First-principles data

[RPBE] Si3Ti5 (P6_3/mcm, #193), Ti_Si–V_Si defect complex (remark: the same calculation in r2SCAN missed its lab check on diffusion in compounds): effective formation energy (stoichiometric crystal at 300 °C) = 3.16 eV
[r2SCAN+rVV10] (100) silicon with a 2×1 dimer reconstruction and every dimer atom singly F-terminated, etch step (*Si)SiF3 + H2O(g) → *SiH + SiF3(OH)(g) (H2O breaking the last Si-Si back bond; once the site has reacted with 2 F2), 1.18 nm² slab model (remark: may include the relief of strain in an etched pit): zero-point correction to the reaction energy (from the separated reactants to the separated products) = -0.02 eV